Simulation summary

Crystal  Method  Valence offset (film less substrate) [eV]  Conduction offset (film less substrate) [eV]
cubic magnesium germanide (110)/orthorhombic silver metasilicate (011) interface  r²SCAN+rVV10 with HSE06 band edges  1.81  0.210